When cubic SrTiO3 (Pm-3m) with Ta/(Ta+Ti) = 12.5% (2.1×10²¹ cm⁻³) (periodic dopants in the neutral charge state, lattice vectors of the r2SCAN-relaxed undoped host, spin-orbit effects omitted) is calculated with HSE06 on r2SCAN geometries (remark: not checked against measurements; forms that distort the whole host were lower), the Fermi level above the conduction band edge (undoped host with as many electrons in jellium) is 0.262 eV.
When a Ga atom (bonded to 5 O; 2.59 Å from the defect) at interstitial H (charge -1; as a hydroxyl; nearest metals Ga at 2.6 Å, In at 2.7 Å, In at 2.9 Å, In at 2.9 Å and Ga at 2.9 Å) in amorphous InGaO_x (In/Ga = 1/1) is calculated with r²SCAN (remark: not checked against measurements; a learned potential made the glass; metals trap two of the electrons, and in HSE06 such forms are almost never as stable as charge +1; without the cell's charged background, about 0.2 eV higher per unit of positive charge; with the core hole its sign may differ), the initial-state Ga 1s binding-energy shift (relative to its element's mean in the defect-free film) is 0.27 eV and the initial-state Ga 1s binding-energy shift (relative to the same atom without the defect) is 0.23 eV.